At the MP2 (Psi4, basis: jun-cc-pV(Q+d)Z) level, the insertion of GeH(OH) into H3Si-NH2 shows a BE of the complex of 55.26 kJ mol⁻¹.

According to CCSD(T) at the basis limit, AlF insertion into ClH2Si-F has a BE of the complex of 14.91 kJ mol⁻¹, an insertion barrier relative to separated reactants of 86.68 kJ mol⁻¹ and an energy change of the reaction of -92.05 kJ mol⁻¹.